DFT results

a-InGaZnO4 at a low density of 5.53 g/cm³, Zn atom (bonded to 3 O; to 4 O without the defect; 3.23 Å from the defect) at an O vacancy holding one H (charge +1; as H on metal; the missing O was bonded to 2 In and 1 Ga; nearest metals In at 2.0 Å, In at 2.2 Å, Ga at 2.9 Å, Ga at 3.1 Å and Zn at 3.2 Å)
functional: DFT-r2SCAN
remark: not checked against measurements; a learned potential made the glass; without the cell's charged background, about 0.2 eV higher per unit of positive charge; with the core hole its sign may differ
initial-state contribution to the Zn 1s binding energy shift from the average over Zn atoms in the defect-free film: 0.73 eV
initial-state Zn 1s core-level binding energy shift relative to the same atom in the defect-free structure: 0.19 eV

methylated amorphous SiO2 (a model of SiOCH), with 2.8 Si-CH3 and 1.4 OH per nm², carrying the product of Mo(CO)6 → Mo(CO)5* + CO, H2 adsorbed, lateral cell area: 1.45 nm²
functional: ωB97M-V//r2SCAN+rVV10
remark: not checked against measurements; one patch of a glass that a learned potential made; the slab may have a lower form
molecular adsorption energy, E(surface + molecule) − E(surface) − E(molecule): -0.09 eV